r2SCAN+U predicts that BaCoPtO₄ (Cm) has a formation energy of -1.61 eV per atom. HSE predicts that B₄₆C₁₃ (P1) has a calculated least direct gap of 3.90 eV. r2SCAN+rVV10 predicts that B₁₂OS (R3m) has a net magnetic moment of 0.00 μB per atom. r2SCAN+rVV10 predicts that Th₂SbON (I4̄m2) has a net magnetic moment of 0.00 μB per atom. r²SCAN gives FeGa₂AlN₄ (P2₁) a volume of 11.2 Å³ per atom. r²SCAN predicts that Sm₄EuNi₃C (P2₁/m) (remark: 4f moments left out; the magnetic order is undecided) has a largest atomic moment of 6.74 μB, a magnetisation of 0.00 T, a size of the spin polarisation at Fermi level of 0.00 % and a lead of parallel spins over the best other order of -3 meV per magnetic atom. r²SCAN gives the (0001) Na₂Hg₃Ge₂ surface (R3̄m) a surface energy of 0.26 J/m². r2SCAN+U predicts that Sr2CuO3 (Immm) has a density of 5.47 g/cm³ and an energy above competing phases of -30 meV/atom.